Within PBEsol, Cu2SeSO8 (space group Amm2) (remark: doubtful: the cell and its end members may not have kept one structure) is found to have a mixing energy relative to CuSeO4 and CuSO4 in the Cmcm structure of 6.025 meV atom⁻¹.